According to GGA-PBE, Sn13Si3 in P3m1 has a D(E) averaged from about 0.4 eV below to about 0.4 eV above E$_{F}$ of 0.125 states/eV per atom.
According to GFN1-xTB (tight binding), monoclinic Mo$_{3}$TaS$_{5}$Se$_{3}$ in #6 (+1.5% uniaxial strain along [001]) has a D(E) averaged from about 0.4 eV below to about 0.4 eV above E$_{F}$ of 0.285 states/eV per atom, a strain energy per atom of 1.024 meV/atom and a uniaxial stress (+ tensile, − compressive) of 1.172 GPa.
At the vdW-DF-cx level, monoclinic Pt$_{4}$TaS$_{10}$ in #12 (-2% biaxial strain in the (100) plane) (remark: doubtful) shows a D(E) averaged from about 0.4 eV below to about 0.4 eV above E$_{F}$ of 0.264 states/eV per atom.
According to GGA-PBE, monoclinic In$_{2}$AuNi in #10 (-0.75% biaxial strain in the (100) plane) has a D(E) averaged from about 0.4 eV below to about 0.4 eV above E$_{F}$ of 0.383 states/eV per atom and a half-trace of the in-plane stress tensor (compression negative) of -0.830 GPa.
According to GGA-PBEsol, HfZr5N6 in Cm has a D(E) averaged from about 0.4 eV below to about 0.4 eV above E$_{F}$ of 0.257 states/eV per atom.
According to GGA-PBEsol, orthorhombic HfNb$_{3}$O$_{8}$ in #21 (remark: doubtful) has a D(E) averaged from about 0.4 eV below to about 0.4 eV above E$_{F}$ of 0.391 states/eV per atom.
At the GGA-PBEsol level, Pt2Ni6GeSi7 in Pm (at 10 GPa) shows a D(E) averaged from about 0.4 eV below to about 0.4 eV above E$_{F}$ of 0.282 states/eV per atom.
At the PW91 level, HfZrNb2O8 in Pmm2 (-0.5% biaxial strain in the (001) plane) (remark: doubtful: the average over energy may be far from the value at the Fermi level itself, and can even change the other way) shows a D(E) averaged from about 0.4 eV below to about 0.4 eV above E$_{F}$ of 0.491 states/eV per atom.
At the GGA-PBEsol level, Hf2WSiO8 in I-4m2 (remark: doubtful: a missing or small moment may come from starting with too little spin, or none) shows a D(E) averaged from about 0.4 eV below to about 0.4 eV above E$_{F}$ of 0.442 states/eV per atom.
At the r2SCAN+rVV10 level, orthorhombic AlBSb$_{2}$ in #38 shows a D(E) averaged from about 0.4 eV below to about 0.4 eV above E$_{F}$ of 0.360 states/eV per atom.
According to PBE+D3, trigonal Bi$_{2}$S in #164 has a D(E) averaged from about 0.4 eV below to about 0.4 eV above E$_{F}$ of 0.364 states/eV per atom.
According to RPBE, trigonal PbSnAg$_{5}$O$_{6}$ in #149 has a D(E) averaged from about 0.4 eV below to about 0.4 eV above E$_{F}$ of 0.124 states/eV per atom.
According to LDA, Hf2WTaO8 in Cmmm (-3% biaxial strain in the (001) plane, other dimensions held) has a D(E) averaged from about 0.4 eV below to about 0.4 eV above E$_{F}$ of 0.496 states/eV per atom and a half-trace of the in-plane stress tensor (compression negative) of -19.60 GPa.
According to PW91, monoclinic VTi$_{3}$O$_{8}$ in #12 (remark: doubtful) has a D(E) averaged from about 0.4 eV below to about 0.4 eV above E$_{F}$ of 0.282 states/eV per atom and a spin polarization P close to the Fermi level of 87.14 %.
According to PW91, hexagonal Sn$_{3}$Ti$_{5}$ in #193 (-1.2% biaxial strain in the (0001) plane) has a D(E) averaged from about 0.4 eV below to about 0.4 eV above E$_{F}$ of 0.962 states/eV per atom.
According to LDA, rhombohedral Bi in #166 has a D(E) averaged from about 0.4 eV below to about 0.4 eV above E$_{F}$ of 0.177 states/eV per atom.